Calculated properties

compound	symmetry	system	method	remark	contribution of {001} to the surface area of the equilibrium crystal shape (ECS) [%]
AcPdSi3	I4mm	-	r²SCAN	-	0.0
Hf3Al2	P4/mbm	-	r²SCAN	-	1.9
La4ScN4	I4/m	-	r²SCAN	-	9.4
K2SrTa2O7	I4/mmm	-	r2SCAN+rVV10	-	61.9
titanium diantimonide	I4/mcm	-	r²SCAN	-	0.0
Ag2BeSiTe4	I-4	-	r2SCAN+rVV10	-	0.5
potassium tetraperoxotantalate	I-42m	-	r²SCAN	-	7.7
SmAuSb2	P4/nmm	-	r2SCAN+rVV10	-	6.1
SrCu2O2	I41/amd	-	r²SCAN	-	0.0
kesterite Cu2ZnSnSe4	I-4	-	r2SCAN+rVV10	-	0.0
Sc3SnO	P4/mbm	-	r²SCAN	-	13.6
Hf2Zr8MnBi5	I422	-	r²SCAN	-	1.6
CaPtGa3	I4mm	-	r2SCAN+rVV10	-	0.7
Cd2SnSiP4	I-4	-	r2SCAN+rVV10	-	1.1
CaCu2O2	I41/amd	-	r²SCAN	-	0.0
γ-TiCu	-	-	r²SCAN	-	11.6
orthorhombic La2CoO4	-	-	r²SCAN	-	8.6
PbInO2	R-3m	face: (0 0 1)	r²SCAN	with most of the surface rearranged	18
PaCu2Ga2	P4/nmm	-	r²SCAN	-	1
Mg2Rh	I4/mmm	-	r2SCAN+rVV10	-	39
delafossite CuRhO2	-	face: (0 0 1)	r2SCAN+U	-	0.0
stannite Cu2HgSnTe4	-	-	r2SCAN+rVV10	-	12.9
SrPd4Al8	I4/mmm	-	r2SCAN+rVV10	-	0.0
HgZnGe2Sb4	I-4	-	r2SCAN+rVV10	-	0.6